According to PBEsol, the band of the O-H stretch of hydrogen-bonded OH bonded to two La (one mode per cell) on La2O3(0001) (hexagonal, hydroxylated, 10.0 OH/nm²) (lateral cell size 1.2 nm²) (remark: one of several forms of this termination) has a mean internuclear distance r of the bonds taking part in the stretch of 0.985 Å.

According to rev-vdW-DF2, the band of the O-H stretch of OH bonded to Hf (3 modes per cell) on HfO2(-111) (monoclinic, hydroxylated, terminal OH 2.3/nm², bridging OH 2.3/nm²) (lateral cell size 1.3 nm²) has a mean internuclear distance r of the bonds taking part in the stretch of 0.972 Å.

According to rev-vdW-DF2, the band of the Si-O stretch of OH bonded to Si (mixed with the bend of OH bonded to Si; motion of the slab's own bonds; one mode per cell) at the reacting site after the step O-H* + SiCl4 → O-SiCl3* + HCl on a-SiO2 (4.1 OH/nm²) (lateral cell size 1.5 nm²) (remark: one small patch, and a learned potential made the glass; the product may have lower forms) has a mean internuclear distance r of the bonds taking part in the stretch of 1.644 Å.

According to PBEsol, the band of the Si-H stretch of SiH bonded to B and two Si (one mode per cell) at the reacting site after the step BH3(g) + H* → BH2* + H2(g) (at a surface Si atom) on Si(001)(2×1)-H (lateral cell size 2.4 nm²) (remark: the product may have lower forms) has a mean internuclear distance r of the bonds taking part in the stretch of 1.513 Å.